Computed values

GGA-PBE run on Ge2N2O(010) surface (Cmc2_1), 11.7 Å thick film finished: mean distance to the nearest neighbour = 1.804 Å, distance between the film's outermost nuclei = 10.33 Å, shortest distance between two atoms = 1.750 Å
r²SCAN run on MgZn2Se3 (P3m1), (11-20) surface, 4.1 Å film finished: mean distance to the nearest neighbour = 2.388 Å, distance between the film's outermost nuclei = 2.611 Å, shortest distance between two atoms = 2.354 Å